{"compound": "C14 HfMn2", "space_group": "P63/mmc", "system": "Zr substituting for Hf, 1 in 12", "method": "r2SCAN+rVV10", "remark": "doubtful: the cells may be in different spin or electronic states, so their differences needn't come from the stated change", "substitutional energy [eV]": 0.01}
{"compound": "Hg3SSeTe", "space_group": "Imm2", "system": "As substituting for S, 1 in 5", "method": "optB88-vdW", "remark": "doubtful", "cell spin magnetic moment [μB]": 0.464, "largest local magnetic moment (spin contribution) [μB]": 0.059}